DFT results

crystal  space group  theory  result
orthorhombic Au3CuBa3  Imm2, no. 44  DFT (r2SCAN)  resistivity times mean free path along worst axis 27.1 ×10⁻¹⁶ Ω m²
monoclinic CrInFeF6  C2, no. 5  r²SCAN+U  magnetisation 0.55 T
orthorhombic CoTi2B2  Cmmm, no. 65  DFT (r2SCAN)  reflectance (450 nm) 53 %; reflectance (550 nm) 49 %; reflectance (633 nm) 47 %; reflectance (650 nm) 47 %
orthorhombic GaNi3La2  Fmmm, no. 69  DFT (r2SCAN)  states at the Fermi level 0.80 per eV per atom